compound & space group & method & remark & maximum zone-center phonon frequency (no LO-TO splitting) [1/cm] \\
\hline
NbFe₆Si₆ & #191 & SevenNet-0 (machine-learned potential) & without LO-TO splitting & 410 \\